First-principles data

- IrO<sub>2</sub> (space group #136), K solute, chemical potentials bounded by the elemental phases or spontaneous vacancy formation, competing compounds not considered: DFT-r2SCAN (remark: this method missed its lab check; this route is in doubt) equilibrium E<sub>a</sub> for Ir-vacancy-assisted diffusion from the ground-state site, Ir-rich 8.02 eV, activation energy for Ir-vacancy-mediated diffusion at equilibrium under O-rich conditions, referenced to the most stable site 5.16 eV